Calculated properties

At the DFT (PBEsol) level, Au on Nb's site in Nb (space group Im-3m) (remark: this method makes the host too soft in shear; this method missed its lab check) shows a slope of the defect formation energy versus biaxial strain in the (110) plane (tensile positive) of 10 meV/% and a strain coefficient of the formation energy for uniaxial stress along [100], tension positive of 6 meV/%.